Relaxed structures from a DFT study of interstitial N near the interface of amorphous Al2O3 on amorphous InGaZn4O7

They can include metastable forms and reference structures, such as a clean host or a free molecule. Learned potentials proposed many of the starting structures, and made any amorphous part.

A periodic cell (Al52Ga11In11NO155Zn44, net moment 1 μB), relaxed in r2SCAN:
274
Lattice="11 0 0 0 11 0 0 0 25.5228" pbc="T T T"
Al 3.616 1.349 0.047
Zn 3.562 4.399 0.045
Zn 0.554 1.335 0.217
O 5.521 3.908 0.167
O 8.548 7.737 0.159
Al 10.677 4.577 0.354
Zn 2.224 6.976 0.394
Zn 5.079 8.625 0.379
Ga 6.637 0.49 0.517
Zn 10.501 7.897 0.452
O 6.991 9.718 0.575
In 7.549 5.802 0.664
O 3.197 8.841 0.788
Zn 8.612 2.294 1.426
O 2.982 5.599 1.44
O 6.001 7.189 1.425
O 3.949 1.87 1.703
O 10.419 1.555 1.837
O 6.866 1.363 2.118
O 7.76 3.977 2.066
O 10.848 4.47 2.144
O 0.868 7.599 2.095
In 7.744 8.445 2.118
In 5.698 3.196 2.275
Zn 4.449 6.52 2.387
Zn 1.35 5.696 2.596
O 8.687 6.594 2.558
Zn 2.359 8.902 2.639
Zn 10.735 10.892 2.809
O 9.542 9.365 2.938
O 1.677 10.683 3.019
Ga 3.047 0.954 3.059
Zn 0.332 2.772 3.172
O 4.865 4.878 3.32
Zn 10.483 7.691 3.546
In 8.947 4.818 3.642
O 3.792 7.912 3.625
O 6.95 9.592 3.637
O 2.162 2.437 3.808
O 4.401 10.989 3.829
Zn 6.304 0.632 3.857
O 5.497 2.523 4.38
Zn 5.271 8.954 4.439
O 1.957 5.463 4.455
Ga 8.643 10.024 4.587
O 10.202 3.359 4.711
In 3.434 3.842 4.677
O 10.284 0.166 4.792
Zn 5.743 5.752 4.824
O 0.916 8.366 4.863
O 9.966 6.291 5.037
Zn 2.604 7.308 5.085
O 7.676 0.453 5.342
O 7.569 5.022 5.277
Zn 0.987 10.302 5.284
O 6.349 7.388 5.556
Zn 4.298 0.518 5.71
In 0.385 4.816 5.756
O 8.926 8.633 5.756
Zn 9.445 1.589 5.91
Ga 8.122 6.869 5.91
O 4.661 4.667 6.096
O 2.446 0.236 6.19
In 6.463 3.245 6.184
O 5.102 9.773 6.197
In 10.732 7.919 6.622
O 1.855 3.582 6.657
O 3.27 7.749 6.836
Zn 6.668 10.827 6.912
O 5.404 1.475 7.031
Zn 1.553 1.659 7.03
O 8.214 2.472 7.145
Zn 5.363 8.179 7.242
O 0.601 6.146 7.444
O 0.752 9.515 7.426
Zn 2.813 9.606 7.437
O 10.732 1.512 7.586
O 8.786 6.928 7.72
Zn 4.724 5.152 7.97
O 6.282 4.06 8.213
Zn 2.367 6.803 8.226
O 6.781 9.657 8.436
Ga 1.998 3.846 8.518
O 5.641 6.791 8.522
Zn 4.263 1.18 8.574
Zn 9.727 2.881 8.552
Zn 0.064 10.863 8.627
Zn 7.018 2.365 8.794
O 2.607 2.139 8.894
Zn 7.334 5.644 8.869
O 3.866 10.303 8.923
Zn 10.297 5.713 8.986
O 3.153 5.13 9.101
In 8.367 8.54 9.15
O 8.824 4.488 9.349
O 0.447 4 9.463
O 9.542 10.165 9.691
O 5.709 1.407 9.933
O 2.406 7.736 9.852
O 8.584 2.065 10.07
Zn 5.734 10.252 10.096
O 1.191 10.987 10.223
O 10.488 7.127 10.279
O 7.572 7.099 10.409
Zn 5.559 7.343 10.377
In 2.871 9.619 10.706
Ga 8.597 0.407 10.841
In 2.143 1.714 10.963
Ga 8.436 3.701 11.126
Zn 3.523 5.119 11.138
Ga 1.14 7.251 11.068
O 4.802 8.886 11.27
Ga 5.442 2.497 11.382
O 6.614 3.936 11.356
Zn 0.474 4.41 11.441
Zn 10.795 9.992 11.386
O 7.232 10.364 11.352
O 3.737 3.206 11.581
Zn 9.002 6.948 11.742
O 3.449 0.334 11.839
O 4.96 6.176 11.841
O 9.651 4.929 11.855
O 1.809 5.767 12.048
O 1.182 8.838 11.992
O 9.826 0.433 12.196
O 0.746 2.649 12.201
O 9.442 8.62 12.693
O 8.428 2.58 12.836
Zn 6.382 5.318 12.841
Zn 4.744 7.812 13.013
Zn 7.787 9.577 13.025
O 5.648 1.594 13.084
Ga 10.171 2.011 13.156
Al 4.153 0.544 13.408
O 7.995 6.208 13.599
O 2.856 7.789 13.706
Zn 0.11 8.528 13.675
Zn 9.723 5.338 13.8
Zn 4.278 3.295 13.987
Al 2.288 6.093 14.024
Ga 7.125 2.315 14.094
Zn 1.588 2.557 14.144
O 6.396 8.378 14.077
O 6.212 3.964 14.339
O 2.569 4.28 14.306
O 0.336 6.619 14.264
O 4.263 10.024 14.348
O 3.262 1.643 14.365
O 10.395 3.691 14.403
O 0.145 1.27 14.496
N 4.296 6.034 14.498
O 7.216 10.711 14.58
Al 7.553 7.29 14.944
Al 2.85 9.03 14.918
O 1.22 9.683 14.851
Al 5.823 9.781 15.226
Al 0.308 10.988 15.597
O 7.823 1.888 15.783
O 4.357 5.649 15.873
O 8.996 7.745 15.885
Al 8.12 0.175 15.995
Al 6.007 4.686 16.024
O 9.674 10.363 15.961
Al 10.706 3.693 16.099
O 1.966 6.035 16.067
Al 0.291 6.661 16.063
O 4.584 3.287 16.192
Al 2.874 4.296 16.172
O 6.713 6.364 16.165
O 1.426 3.189 16.324
O 3.169 8.415 16.548
O 5.335 0.169 16.562
O 10.201 5.379 16.625
O 6.402 8.918 16.677
O 7.477 4.165 16.978
Al 9.708 8.901 16.967
O 0.835 0.481 17.129
Al 4.819 1.784 17.098
O 0.335 8.169 17.052
O 9.841 2.83 17.299
Al 3.38 6.488 17.372
Al 7.961 2.508 17.544
Al 1.562 1.939 17.595
Al 8.64 5.36 17.571
O 7.727 0.038 17.747
Al 6.392 7.428 17.725
Al 1.916 8.685 17.807
O 3.263 1.516 17.934
O 3.081 4.711 17.913
Al 6.074 10.24 17.976
O 6.157 2.357 18.184
O 4.976 6.497 18.314
O 7.762 6.583 18.52
O 2.388 7.222 18.625
O 9.471 9.424 18.66
O 2.235 10.032 18.852
O 1.094 2.92 18.98
O 5.903 8.784 19.032
Al 10.181 3.064 19.147
O 9.191 4.591 19.134
Al 8.932 0.139 19.247
O 8.751 1.91 19.151
O 5.102 0.139 19.337
Al 3.342 0.343 19.269
Al 2.51 4.181 19.494
Al 5.742 3.093 19.714
O 6.437 4.7 20.026
Al 5.165 5.936 20.003
O 3.943 3.092 20.096
O 1.122 5.296 20.062
Al 9.986 8.517 20.067
Al 8.149 5.635 20.151
O 0.711 8.412 20.16
O 10.674 0.254 20.265
Al 1.997 6.97 20.334
Al 1.182 10.141 20.433
O 9.282 7.02 20.453
O 3.557 5.573 20.601
Al 5.015 8.643 20.56
O 7.75 10.773 20.562
O 2.447 0.42 20.801
Al 6.111 0.34 20.885
O 10.513 3.028 20.976
O 3.288 8.338 20.978
O 5.915 2.071 21.145
O 5.835 7.144 21.142
Al 0.562 4.364 21.426
Al 10.739 1.421 21.686
O 9.531 9.192 21.658
O 5.29 9.971 21.662
Al 4.263 2.625 21.844
O 2.184 3.764 22.035
O 8.368 5.545 22.022
O 1.825 6.632 22.139
Al 9.02 7.294 22.189
Al 8.398 10.469 22.238
O 0.946 10.072 22.372
O 9.227 1.113 22.532
Al 3.281 5.331 22.496
Al 2.348 0.319 22.595
O 3.966 1.142 22.769
O 4.712 4.082 22.803
Al 2.965 8.065 22.753
O 1.068 1.619 22.942
O 6.826 0.319 22.986
O 10.784 4.813 22.97
O 7.615 7.95 22.978
O 4.207 6.822 23.137
Al 5.967 7.211 23.058
Al 8.952 4.576 23.341
O 10.429 7.484 23.275
O 7.547 3.374 23.394
Al 10.608 9.303 23.382
Al 5.061 10.553 23.392
O 3.253 9.84 23.492
Al 7.891 1.654 23.554
Al 0.816 6.351 23.667
Al 1.647 3.265 23.777
O 8.951 9.936 23.907
Al 6.035 4.219 23.993
O 2.277 5.087 24.085
O 5.743 8.855 24.093
O 6.536 5.882 24.188
O 1.937 7.856 24.232
Al 7.684 8.875 24.553
O 3.033 2.74 24.753
Al 2.113 9.565 25.017
O 5.042 0.407 25.087
O 0.402 3.161 25.115
O 9.068 4.724 25.126
O 0.29 9.526 25.095
O 8.007 1.468 25.279
O 0.335 6.144 25.434
O 2.169 0.323 25.491

A periodic cell (Al52Ga11In11NO155Zn44, net moment 1 μB), relaxed in r2SCAN:
274
Lattice="11 0 0 0 11 0 0 0 25.5228" pbc="T T T"
Al 3.624 1.345 0.062
Zn 3.57 4.389 0.058
Zn 0.557 1.315 0.228
O 5.519 3.875 0.172
O 8.568 7.742 0.171
Al 10.694 4.561 0.365
Zn 2.236 6.985 0.415
Zn 5.092 8.628 0.394
Ga 6.644 0.492 0.532
Zn 10.517 7.89 0.462
O 7.009 9.723 0.581
In 7.57 5.803 0.674
O 3.213 8.845 0.8
Zn 8.613 2.29 1.439
O 2.989 5.595 1.44
O 6.008 7.188 1.432
O 3.949 1.86 1.719
O 10.418 1.547 1.837
O 6.868 1.36 2.133
O 7.755 3.973 2.061
O 0.881 7.596 2.088
In 7.749 8.441 2.121
O 10.856 4.459 2.152
In 5.694 3.191 2.282
Zn 4.457 6.516 2.391
O 8.684 6.582 2.549
Zn 1.355 5.688 2.591
Zn 2.366 8.907 2.648
Zn 10.739 10.877 2.795
O 9.548 9.352 2.926
O 1.679 10.683 3.01
Ga 3.05 0.949 3.079
Zn 0.327 2.756 3.175
O 4.84 4.866 3.322
Zn 10.484 7.68 3.527
In 8.935 4.807 3.637
O 3.796 7.911 3.621
O 6.955 9.602 3.626
O 2.151 2.426 3.823
Zn 6.292 0.639 3.88
O 4.396 10.982 3.855
O 5.496 2.526 4.376
O 1.95 5.471 4.448
Zn 5.287 8.942 4.432
Ga 8.642 10.028 4.573
O 10.183 3.349 4.703
In 3.41 3.839 4.689
O 10.272 0.171 4.763
Zn 5.71 5.73 4.828
O 0.908 8.37 4.843
O 9.957 6.285 5.009
Zn 2.595 7.317 5.071
O 7.683 0.451 5.347
O 7.548 5.016 5.259
Zn 0.961 10.31 5.288
O 6.313 7.374 5.525
In 0.368 4.819 5.734
O 8.903 8.618 5.73
Zn 4.282 0.446 5.756
Zn 9.427 1.608 5.873
Ga 8.085 6.864 5.874
O 4.633 4.657 6.117
O 2.427 0.216 6.208
In 6.437 3.24 6.178
O 5.167 9.753 6.195
O 1.842 3.615 6.639
In 10.711 7.914 6.58
O 3.229 7.788 6.823
Zn 6.702 10.797 6.927
O 5.419 1.452 7.025
Zn 1.556 1.681 7.008
O 8.195 2.485 7.129
Zn 5.309 8.151 7.224
O 0.564 6.155 7.421
O 0.641 9.568 7.37
O 10.713 1.555 7.525
Zn 2.684 9.592 7.517
O 8.7 6.88 7.673
Zn 4.655 5.082 8.023
O 6.24 4.04 8.217
Zn 2.383 6.767 8.198
Zn 9.695 2.897 8.514
Ga 1.971 3.88 8.509
O 5.542 6.766 8.509
O 6.839 9.627 8.456
Zn 4.26 1.211 8.561
Zn 10.967 10.918 8.568
O 2.583 2.157 8.8
Zn 6.999 2.339 8.759
Zn 7.273 5.667 8.799
Zn 10.206 5.727 8.889
O 3.865 10.327 8.901
O 3.082 5.177 9.159
In 8.441 8.499 9.166
O 8.761 4.502 9.3
O 0.379 4.006 9.403
O 2.112 8 9.602
O 9.491 10.248 9.706
O 5.726 1.365 9.909
O 10.206 7.312 10.04
Zn 5.735 10.214 10.036
O 1.187 0.071 10.128
O 8.559 2.089 10.066
O 7.482 7.094 10.392
Zn 5.511 7.288 10.371
In 2.85 9.659 10.667
Ga 0.853 7.496 10.812
Ga 8.517 0.434 10.857
In 2.154 1.753 10.895
Ga 8.396 3.738 11.054
O 4.738 8.858 11.22
O 3.739 3.102 11.302
Zn 10.833 10.22 11.321
Ga 5.434 2.439 11.368
O 6.583 3.898 11.375
Zn 0.416 4.451 11.355
Zn 3.483 5.035 11.439
O 7.111 10.476 11.42
Zn 8.878 6.98 11.747
O 9.579 4.995 11.783
O 1.382 6.07 11.835
O 3.401 0.322 11.86
O 4.978 6.193 11.934
O 1.102 8.942 11.942
O 9.786 0.535 12.185
O 0.814 2.722 12.209
O 9.301 8.69 12.603
Zn 6.412 5.271 12.815
O 8.473 2.705 12.87
Zn 4.71 7.867 12.975
Zn 7.663 9.583 13.024
O 5.642 1.603 13.145
Ga 10.218 2.097 13.132
N 2.798 4.923 13.329
Al 4.15 0.43 13.406
O 7.96 6.222 13.613
Zn 10.926 8.779 13.594
Zn 9.612 5.271 13.738
Al 1.733 6.363 13.763
O 2.897 7.689 13.756
Ga 7.209 2.424 14.132
O 0.016 6.866 14.127
O 6.34 8.31 14.125
Zn 1.677 2.389 14.185
O 3.017 4.002 14.286
O 4.274 9.914 14.343
O 0.141 1.242 14.444
Zn 4.571 2.864 14.396
O 10.516 3.759 14.36
O 6.253 4.041 14.402
O 3.264 1.4 14.506
O 7.2 10.637 14.638
O 1.213 9.663 14.828
Al 2.833 8.957 14.939
Al 7.558 7.287 14.986
Al 5.805 9.726 15.292
Al 0.336 10.997 15.592
O 1.626 5.87 15.655
O 7.85 1.873 15.795
Al 0.056 6.749 15.935
O 9.045 7.769 15.885
Al 8.126 0.155 16.01
O 4.288 5.679 15.998
O 9.705 10.378 15.978
Al 10.798 3.802 16.073
Al 2.841 4.537 16.119
Al 5.893 4.757 16.109
O 1.519 3.214 16.217
O 6.764 6.366 16.238
O 4.718 3.226 16.318
O 5.348 0.117 16.607
O 10.1 5.414 16.576
O 3.158 8.349 16.561
O 6.408 8.868 16.73
O 7.417 4.155 17.034
Al 9.73 8.928 17
O 0.892 0.538 17.086
O 0.339 8.151 17.05
Al 4.903 1.73 17.222
O 9.896 2.906 17.238
Al 1.654 1.984 17.525
Al 8.014 2.536 17.543
Al 3.613 6.505 17.469
Al 8.608 5.327 17.584
Al 6.473 7.419 17.813
Al 1.916 8.614 17.827
O 7.758 10.968 17.757
O 2.964 4.797 17.889
O 3.306 1.502 17.969
Al 6.109 10.203 18.017
O 6.254 2.281 18.285
O 5.101 6.467 18.457
O 7.841 6.582 18.578
O 2.487 7.205 18.652
O 9.502 9.398 18.694
O 2.216 10.005 18.831
O 1.14 2.941 18.913
O 8.861 1.872 19.077
Al 10.255 3.057 19.098
O 9.219 4.553 19.133
O 5.976 8.768 19.098
O 5.1 0.102 19.346
Al 8.966 0.115 19.256
Al 3.336 0.293 19.262
Al 2.518 4.191 19.467
Al 5.792 3.089 19.761
O 3.979 3.141 20.073
O 6.508 4.678 20.101
O 1.159 5.284 20.088
Al 5.233 5.903 20.134
Al 10.022 8.476 20.091
Al 8.225 5.598 20.186
O 0.749 8.38 20.156
O 10.691 0.222 20.28
Al 2.053 6.95 20.358
Al 1.194 10.116 20.438
O 9.364 6.967 20.5
O 3.59 5.586 20.646
Al 5.052 8.627 20.605
O 7.764 10.799 20.567
O 2.459 0.39 20.799
Al 6.114 0.339 20.894
O 10.578 3.002 20.937
O 3.32 8.332 21.004
O 5.893 2.058 21.18
O 5.874 7.146 21.222
Al 0.604 4.335 21.437
Al 10.757 1.408 21.681
O 9.531 9.17 21.66
O 5.308 9.973 21.683
Al 4.219 2.643 21.847
O 2.236 3.723 22.047
O 8.393 5.529 22.057
O 1.849 6.626 22.16
Al 9.04 7.277 22.222
Al 8.418 10.471 22.24
O 0.963 10.045 22.376
O 9.241 1.121 22.53
Al 3.303 5.33 22.53
Al 2.358 0.303 22.6
O 3.96 1.144 22.772
O 4.731 4.086 22.811
Al 2.984 8.062 22.779
O 1.076 1.601 22.943
O 6.847 0.309 23.004
O 10.814 4.774 22.976
O 7.643 7.93 23.023
Al 5.985 7.209 23.116
O 4.221 6.82 23.183
O 10.453 7.474 23.295
O 7.564 3.361 23.409
Al 8.977 4.551 23.363
Al 10.629 9.293 23.399
Al 5.075 10.558 23.407
O 3.268 9.835 23.506
Al 7.908 1.643 23.569
Al 0.838 6.339 23.684
Al 1.655 3.246 23.792
O 8.978 9.94 23.907
Al 6.049 4.201 24.009
O 2.284 5.07 24.092
O 5.759 8.857 24.108
O 6.546 5.864 24.224
O 1.948 7.853 24.25
Al 7.71 8.886 24.569
O 3.043 2.731 24.764
Al 2.127 9.564 25.032
O 5.052 0.409 25.096
O 0.411 3.143 25.125
O 9.087 4.713 25.14
O 0.304 9.526 25.108
O 8.022 1.458 25.292
O 0.349 6.129 25.443
O 2.178 0.32 25.497

A periodic cell (Al52Ga11In11NO155Zn44, charge +1), relaxed in r2SCAN:
274
Lattice="11 0 0 0 11 0 0 0 25.5228" pbc="T T T"
Zn 3.606 4.436 0.048
Al 3.639 1.381 0.06
Zn 0.57 1.36 0.221
O 5.565 3.956 0.173
O 8.566 7.76 0.174
Al 10.698 4.606 0.36
Zn 2.252 6.997 0.391
Zn 10.522 7.92 0.44
Zn 5.098 8.655 0.38
Ga 6.658 0.514 0.519
O 7.005 9.741 0.597
In 7.558 5.815 0.652
O 3.219 8.865 0.798
Zn 8.635 2.317 1.431
O 3.003 5.619 1.447
O 6.022 7.202 1.425
O 3.973 1.892 1.718
O 10.433 1.563 1.845
O 6.893 1.374 2.13
O 7.772 3.995 2.07
O 0.884 7.61 2.075
In 7.752 8.45 2.131
O 10.859 4.489 2.151
In 5.717 3.201 2.285
Zn 4.481 6.521 2.386
Zn 1.368 5.709 2.591
O 8.732 6.614 2.582
Zn 2.365 8.897 2.647
Zn 10.721 10.901 2.822
O 9.54 9.364 2.977
O 1.679 10.684 3.043
Ga 3.059 0.951 3.052
Zn 0.347 2.792 3.168
O 4.886 4.878 3.335
Zn 10.479 7.662 3.5
In 8.952 4.823 3.649
O 3.797 7.891 3.63
O 6.954 9.548 3.687
Zn 6.342 0.587 3.832
O 2.17 2.431 3.811
O 4.426 10.961 3.784
O 5.471 2.486 4.401
O 1.944 5.444 4.458
Zn 5.246 8.95 4.451
Ga 8.664 9.982 4.639
O 10.206 3.361 4.712
In 3.437 3.846 4.662
O 10.291 0.144 4.817
O 0.945 8.348 4.801
Zn 5.742 5.756 4.853
O 9.957 6.296 5.074
Zn 2.621 7.267 5.084
Zn 1.049 10.305 5.22
O 7.564 5.003 5.281
O 7.667 0.407 5.366
Zn 4.345 0.587 5.637
O 6.362 7.378 5.607
In 0.372 4.819 5.777
Zn 9.441 1.585 5.89
O 8.928 8.618 5.866
Ga 8.133 6.832 5.963
O 2.491 0.295 6.129
O 4.656 4.647 6.106
In 6.457 3.233 6.18
O 4.959 9.734 6.22
In 10.795 7.929 6.564
O 1.845 3.612 6.687
O 3.281 7.645 6.852
Zn 6.619 10.733 6.881
O 5.436 1.425 7.042
Zn 1.553 1.684 6.955
O 8.22 2.474 7.131
Zn 5.391 8.098 7.268
O 0.874 9.499 7.329
Zn 2.968 9.595 7.272
O 0.539 6.159 7.487
O 10.742 1.522 7.551
O 8.681 6.792 7.793
Zn 4.666 5.081 7.992
O 6.222 3.971 8.235
Zn 2.339 6.775 8.25
O 6.73 9.49 8.349
Zn 4.235 1.144 8.537
Zn 9.708 2.86 8.538
Zn 0.082 10.826 8.452
Ga 1.963 3.831 8.551
O 5.58 6.699 8.592
Zn 6.995 2.27 8.748
O 2.597 2.121 8.89
Zn 7.275 5.537 8.891
O 3.865 10.249 8.906
Zn 10.185 5.708 8.994
O 3.115 5.105 9.174
In 8.284 8.409 9.205
O 8.771 4.393 9.411
O 0.388 3.998 9.452
O 9.565 10.048 9.512
O 5.701 1.285 9.893
O 2.194 7.678 9.891
O 8.582 1.935 10.045
Zn 5.651 10.11 9.984
O 1.193 10.92 10.085
O 10.276 7.088 10.402
O 7.489 6.986 10.501
Zn 5.507 7.149 10.473
In 2.834 9.508 10.623
Ga 8.579 0.229 10.652
In 2.131 1.634 10.923
Ga 0.964 7.164 11.126
Zn 10.884 9.927 11.111
O 7.272 10.073 11.104
Ga 8.39 3.555 11.15
Zn 3.439 5.05 11.229
O 4.733 8.755 11.244
Ga 5.416 2.357 11.348
O 6.582 3.789 11.403
Zn 0.347 4.29 11.432
O 3.715 3.106 11.577
O 3.272 0.16 11.831
O 9.552 4.803 11.921
Zn 8.835 6.784 11.88
O 4.904 6.034 12.029
O 9.689 0.033 12.136
O 0.626 2.477 12.09
O 1.652 5.68 12.066
O 0.969 8.732 12.079
O 8.486 2.347 12.834
O 5.584 1.27 12.91
Zn 7.616 9.619 12.914
Ga 10.17 1.622 12.974
Zn 6.317 5.096 12.989
Zn 4.736 7.773 13.029
Al 4.011 0.45 13.364
O 8.949 8.259 13.351
Zn 10.848 8.547 13.704
Zn 4.221 3.218 13.833
O 7.9 5.936 13.754
O 2.949 7.56 13.816
Zn 9.616 5.107 13.873
Ga 7.118 1.83 13.996
Al 1.985 6.067 14.009
O 6.334 8.458 14.056
O 3.135 1.665 14.2
Zn 1.465 2.644 14.169
O 6.205 3.476 14.234
O 2.756 4.444 14.238
O 0.214 6.647 14.264
O 0.088 1.156 14.425
O 4.172 9.993 14.391
O 10.724 3.759 14.454
O 7.171 10.848 14.518
Al 7.75 7.43 14.731
O 1.155 9.575 14.825
Al 2.794 8.913 14.93
Al 5.778 9.829 15.234
N 5.612 5.79 15.471
Al 0.271 10.911 15.58
O 7.868 1.856 15.808
O 4.258 6.03 15.828
Al 6.153 4.095 15.928
O 1.892 6.043 15.999
O 6.496 6.776 16.03
O 9.609 10.272 15.959
Al 8.072 0.128 16.068
Al 2.973 4.447 16.118
Al 0.24 6.718 16.077
O 9.004 7.556 16.064
O 4.535 3.283 16.158
Al 10.857 3.766 16.172
O 1.574 3.214 16.283
O 5.352 0.241 16.558
O 3.146 8.479 16.599
O 10.305 5.381 16.72
O 6.636 9.153 16.685
O 7.666 4.231 16.834
Al 9.666 8.859 17.04
O 0.855 0.49 17.058
Al 4.793 1.822 17.139
O 0.322 8.207 17.1
O 9.967 2.823 17.301
Al 3.469 6.598 17.401
Al 8.104 2.524 17.518
Al 1.579 1.952 17.552
Al 8.723 5.463 17.556
Al 6.412 7.59 17.75
O 7.758 0.205 17.831
O 3.26 1.531 17.946
O 3.142 4.808 17.883
Al 1.896 8.73 17.858
Al 6.125 10.392 18.019
O 6.183 2.535 18.09
O 5.018 6.649 18.372
O 7.756 6.639 18.459
O 2.398 7.259 18.639
O 9.449 9.487 18.69
O 1.141 2.975 18.93
O 2.248 10.089 18.884
O 5.905 8.916 19.013
O 9.219 4.655 19.118
O 8.804 2.009 19.181
Al 10.246 3.139 19.155
Al 8.974 0.229 19.298
O 5.141 0.288 19.34
Al 3.358 0.398 19.303
Al 2.542 4.235 19.432
Al 5.771 3.168 19.692
O 6.468 4.774 20.017
Al 5.195 6.009 20.017
O 3.967 3.157 20.059
O 1.164 5.318 20.066
Al 8.163 5.68 20.138
Al 9.995 8.585 20.088
O 0.721 8.456 20.16
O 10.694 0.3 20.28
Al 2.03 7 20.344
O 9.238 7.104 20.436
Al 1.205 10.182 20.461
O 3.591 5.634 20.612
Al 5.029 8.707 20.558
O 7.776 10.848 20.587
O 2.456 0.483 20.823
Al 6.144 0.433 20.935
O 10.586 3.067 20.973
O 3.303 8.394 20.984
O 5.937 2.167 21.136
O 5.869 7.226 21.142
Al 0.638 4.389 21.443
O 5.296 10.044 21.648
Al 10.773 1.466 21.706
O 9.557 9.247 21.683
Al 4.251 2.702 21.829
O 8.424 5.577 22.013
O 2.256 3.779 22.056
O 1.85 6.666 22.143
Al 9.037 7.328 22.191
Al 8.422 10.521 22.257
O 0.969 10.117 22.383
Al 3.322 5.381 22.506
Al 2.375 0.372 22.614
O 9.258 1.164 22.551
O 3.996 1.201 22.76
O 4.745 4.141 22.801
Al 2.985 8.115 22.759
O 6.838 0.386 22.971
O 1.093 1.662 22.969
O 10.837 4.833 22.978
O 7.644 7.987 22.992
O 4.234 6.88 23.139
Al 5.991 7.266 23.061
Al 8.996 4.609 23.337
O 10.452 7.518 23.272
O 7.58 3.422 23.394
Al 10.625 9.343 23.389
Al 5.075 10.606 23.393
O 3.274 9.891 23.503
Al 7.914 1.706 23.562
Al 0.843 6.386 23.67
Al 1.682 3.306 23.801
O 8.963 9.981 23.926
Al 6.066 4.262 23.986
O 2.316 5.13 24.094
O 5.769 8.91 24.092
O 6.557 5.927 24.182
O 1.958 7.897 24.235
Al 7.707 8.905 24.569
O 3.07 2.776 24.768
Al 2.133 9.599 25.032
O 5.065 0.446 25.09
O 0.435 3.193 25.137
O 9.094 4.755 25.125
O 0.308 9.562 25.101
O 8.017 1.504 25.285
O 0.358 6.17 25.431
O 2.193 0.355 25.516
